Q: What does PET-OMat-S (machine-learned potential) give for monoclinic In₂HfGeO₇ in Cm, #8?
A: The VRH shear modulus G is 38.90 GPa and the Young's modulus E in the Hill approximation is 105.0 GPa.